crystal  space group  case  functional  remark  surface energy per unit area [J/m²]
ZrPtGe (110) surface  F-43m, no. 216  10.8 Å film  PET-OMat-S (machine-learned potential)  -  1.8
B20 CoSi (001) surface  P213, no. 198  13.2 Å film  LAK  doubtful: it includes the strain energy of another functional's geometry  1.9
SnO2 (0001) surface  P3121, no. 152  6.3 Å film  r²SCAN  doubtful: it includes the strain energy of another functional's geometry  1.0
WMo2Si6 (001) surface  C222, no. 21  19.9 Å film  RPBE  doubtful: it includes the strain energy of another functional's geometry  1.8
B1 ScS (110) surface  -  7.3 Å film  GGA-PBE  doubtful: it includes the strain energy of another functional's geometry  0.9
ordered RuGe0.5Si0.5 (100) surface  P21, no. 4  14.4 Å film  GGA-PBE  -  1.8
Na2LiGaAs2  Cmce  (110) surface, 9.2 Å film  GGA-PBE  -  0.5
SnGe2Te3  Cm  (010) surface, 4.3 Å film  GGA-PBE  -  0.2
Cd2HgTe3  I-4m2  (100) surface, 4.7 Å film  r²SCAN+D4  doubtful: it includes the strain energy of another functional's geometry  0.3
δ′-NbN (10-10) surface  -  5.2 Å film  GGA-PBEsol  doubtful: it includes the strain energy of another functional's geometry  2.6
HfTiSi4  Amm2  (010) surface, 7.2 Å film  PET-MAD-S 1.6 (machine-learned potential)  -  2.1
ordered ZnS0.5Se0.5 (010) surface  Cm, no. 8  5.8 Å film  GGA-PBEsol  -  0.4
TiSe (001) surface  Pnma, no. 62  9.4 Å film  GGA-PBE  -  1.0
RuAg2 (111) surface  Fm-3m, no. 225  3.6 Å film  LDA  doubtful: it includes the strain energy of another functional's geometry  1.1
Mg3Zn2O5  C2/m  (100) surface, 17.3 Å film  GGA-PBEsol  -  2.6
NiCu6 (100) surface  C2/m, no. 12  12.6 Å film  MS2  doubtful: it includes the strain energy of another functional's geometry  1.9